Dimethylbis(methylcyclopentadienyl)hafnium adsorbed on a full inhibitor layer of acetic acid (bound by AcOH + OH* → C2H3O2* + H2O; 3.4 per nm²) on amorphous SiO2 with 4.1 OH per 100 Å² of surface (1.45 nm² supercell, gas pressure 10 Pa) was studied in transition-state theory on r²SCAN+rVV10 (remark: not checked against measurements; one patch of a glass that a learned potential made; the slab has a lower form; with estimated vibrations), where its log10(θ) at adsorption-desorption equilibrium for the intact molecule, 250 °C, reactions ignored equals -6.9.